SevenNet-l3i5 (machine-learned potential) gives Tl3NbO4 (I-42m) a formation energy of -1.49 eV per atom.
DFT-PBEsol gives Rb5AgO2Te (P4/mmm) a volume of 33.2 Å³ per atom.
DFT-PBEsol gives MnIr3 (Cmcm) a volume of 13.3 Å³ per atom.
HSE06+D3 predicts that C18H12N4 (P-1) (under 0.5 GPa pressure) has a longest distance from H to its first shell of neighbours of 1.093 Å and a change in volume of -4.171 %.
DFT-PBEsol predicts that SrAg2GeS2Se2 (P21212) has a volume of 23.4 Å³ per atom.
DFT-r2SCAN gives ordered CoGa0.75Al0.25 (R-3m) (under 1.5 GPa pressure) a change in volume of -0.725 %.
MS1 gives PdCu4Mg3Zn (Fmm2) (remark: doubtful: it includes the strain energy of another functional's geometry) a formation energy of -0.19 eV per atom.
DFT-PBEsol predicts that TiPdNi4 (F-43m) (uniaxial strain ε = +1.2% along [001]) has a density of states within about 0.2 eV of the Fermi level of 1.069 states/eV per atom, an energy relative to the unstrained cell of 1.220 meV/atom and a uniaxial stress, positive in tension of 2.895 GPa.
PBEsol+D3(BJ) predicts that LaO2 (Fm-3m) (remark: doubtful: it includes the strain energy of another functional's geometry) has a formation energy of -2.69 eV per atom.
SCAN predicts that Ba2AuS2Br (R-3m) has a formation energy of -1.83 eV per atom.
DFT (LDA) predicts that Zr2Si (I4/mcm) (uniaxial strain ε = +1.2% along [110]) has a density of states within about 0.2 eV of the Fermi level of 0.536 states/eV per atom.
evGW0@r2SCAN predicts that Ag2AlGaS4 (I-42m) has a computed smallest direct gap of 2.488 eV.